Computed values

According to r2SCAN, an O atom (bonded to 3 In and 1 Ga; 2.73 Å from the defect) at interstitial H (charge +1; as a hydroxyl; nearest metals In at 2.5 Å, In at 2.6 Å, In at 2.8 Å, In at 2.9 Å and Ga at 3.1 Å) in a-InGaZnO (In:Ga:Zn = 2:3:1) (remark: such values missed their lab check; a learned potential made the glass) has a C_Q(¹⁷O) of 2.74 MHz and a ηQ of 0.55. At the HSE06 on r2SCAN geometries level, an O atom (bonded to 4 Zn at 1.94 to 2.00 Å) in a-InGaZnO (In:Ga:Zn = 1:3:6) (defect-free, quenched sample 5) (remark: such values missed their lab check; a learned potential made the glass) shows a C_Q(¹⁷O) of 1.66 MHz. According to LAK on r2SCAN geometries, an O atom (bonded to 3 Ga; 3.69 Å from the defect) at interstitial H (charge -1; as H on metal; nearest metals Ga at 1.6 Å, Zn at 2.1 Å, Ga at 2.9 Å, Zn at 3.0 Å and Zn at 3.3 Å) in a-Ga-Zn-O (cation ratio Ga:Zn = 1:1) (remark: such values missed their lab check; a learned potential made the glass; usually not the lowest form at this charge) has a C_Q(¹⁷O) of 4.02 MHz. According to r2SCAN, an O atom (bonded to 2 In and 1 Ga at 1.83 to 2.14 Å) in a-InGaZnO (In:Ga:Zn = 3:2:1) (defect-free, quenched sample 6) (remark: such values missed their lab check; a learned potential made the glass) has a C_Q(¹⁷O) of 4.82 MHz and a ηQ of 0.34. According to r2SCAN, an O atom (bonded to 2 Ga; 3.03 Å from the defect) at an O vacancy holding two H (charge 0; as two H on metals; the missing O was bonded to 2 Ga and 1 Zn; nearest metals Ga at 2.0 Å, Zn at 2.0 Å, Ga at 2.3 Å, Ga at 3.2 Å and Ga at 3.2 Å) in amorphous Ga-Zn oxide (Ga:Zn = 2:1) (remark: such values missed their lab check; a learned potential made the glass) has a C_Q(¹⁷O) of -5.50 MHz and a ηQ of 0.73. According to HSE06 on r2SCAN geometries, an O atom (bonded to 3 Ga at 1.81 to 1.95 Å) in a-In-Ga-O (cation ratio In:Ga = 1:5) (defect-free, quenched sample 3) (remark: such values missed their lab check; a learned potential made the glass) has a C_Q(¹⁷O) of 5.99 MHz. At the LAK on r2SCAN geometries level, an O atom (bonded to 2 In and 2 Zn; 2.63 Å from the defect) at interstitial H (charge -1; as H on metal; nearest metals In at 2.0 Å, In at 2.1 Å, In at 2.8 Å, In at 3.0 Å and Zn at 3.0 Å) in a-In-Zn-O (cation ratio In:Zn = 2:1) (remark: such values missed their lab check; a learned potential made the glass; usually not the lowest form at this charge; includes a lasting rearrangement of the glass) shows a C_Q(¹⁷O) of 2.52 MHz. At the r2SCAN level, an O atom (bonded to 2 In and 1 Ga; 3.01 Å from the defect) at an O vacancy holding one H (charge +1; as H on metal; the missing O was bonded to 3 Ga; nearest metals Ga at 1.7 Å, Ga at 2.0 Å, Ga at 2.3 Å, Ga at 3.3 Å and In at 3.5 Å) in a-In-Ga-O (cation ratio In:Ga = 1:1) (remark: such values missed their lab check; a learned potential made the glass) shows a C_Q(¹⁷O) of 4.40 MHz and a ηQ of 0.42.